DFT results

Q: What does r²SCAN with HSE06 band edges give for an interstitial Mo atom (Mo_i) in o-hafnium oxide (No. 29) (remark: a lower state may be missing; less sure for a partly filled d or f shell; an unsure finite-size correction; the host's gap may be too narrow)?
A: The ε(+6/+5) − Ev is 1.00 eV, the Ec − ε(+6/+5) is 5.08 eV, the ε(+5/+4) − Ev is 1.42 eV, the Ec − ε(+5/+4) is 4.66 eV, the ε(+4/+3) − Ev is 2.05 eV and the Ec − ε(+4/+3) is 4.03 eV.